Computed values

1. ordered CdS₀.₂Se₀.₆Te₀.₂ in R3m: Stillinger-Weber (force field) volume per atom 28.2 Å3/atom
2. Ba₃LaTe₄ in Cmmm: r2SCAN lattice parameter a 9.792 Å, length of lattice vector b 13.78 Å, unit-cell edge length c 4.849 Å
3. (110) Mo₁₃W₂ surface in P1̄, 8.4 Å thick film: vdW-DF3-opt2 (remark: doubtful: it includes the strain energy of another functional's geometry) surface energy 3.60 J m-2
4. (100) CsS₂SeTi surface in P1̄, 16.1 Å thick film: r2SCAN computed E_g (direct) 1.184 eV
5. Ir₃U in Pm3̄m: HSEsol computed bandgap energy 0.00 eV [experiment: band gap 0 eV (AuCu3 type, a metal, no gap)]
6. Ti5Nb3C4 in Cm, neutral Ti vacancy (site 1 of 4), 24-atom cell, from the pure elements: PET-OMAD-S (machine-learned potential) formation energy 4.62 eV
7. ordered PdIn₀.₅Al₀.₅, (110) film, approx. thickness 9 Å, Zn instead of the outermost Al: PBEsol (remark: doubtful) density of electronic states g(E) within roughly 0.2 eV on either side of the Fermi level 0.410 states/eV per atom
8. Pd₄YZn₈ in C2/m, Y_Pd⁰, relative to the pure elements, supercell of 26 atoms: r2SCAN formation energy 1.80 eV